Calculated properties

Crystal; Symmetry; System; Functional; Surface energy γ [J m⁻²]
Th4Ge3Sb; Cmmm; (201) surface; r²SCAN; 0.8
SrAu₂Bi₄; P4₂/mnm; (201)-oriented surface; r2SCAN+rVV10; 0.5
Sn4P3; R-3m; (10-14) surface; r²SCAN; 0.4
Fe₂Co₁₃; C2/m; (101̄)-oriented surface; r²SCAN; 2.7
Sc₂Zr₃Ge₄; P4₁2₁2; (100)-oriented surface; r²SCAN; 1.6
Hg3CdTe4; I-42m; (001) surface, another cut; r2SCAN+rVV10; 0.6
BaAu₁₁Zn; C2/m; (112̄)-oriented surface; r²SCAN; 0.8
BiAl₃₁N₃₂; P4̄3m; (110)-oriented surface; r²SCAN; 2.1
Lu₈Y₇CrO₂₄; P3̄m1; (101̄0)-oriented surface; r²SCAN; 1.1
Ba₃InAs₃; Pnma; (100)-oriented surface; r²SCAN; 0.3
VSCl; Pmmn; (011)-oriented surface; r2SCAN+rVV10; 0.2
BaNi3Si2; C2/m; (001) surface, no spin; r²SCAN; 0.7
Ho₆TlGa₂; Immm; (111)-oriented surface; r²SCAN; 1.2
Co2ZnSi; P4/mmm; (001) surface; r²SCAN; 2.1
CoNiSb₆; C2/m; (010)-oriented surface, no spin; r2SCAN+rVV10; 0.8
LuGaO₃; P6₃cm; (112̄0)-oriented surface; r²SCAN; 1.0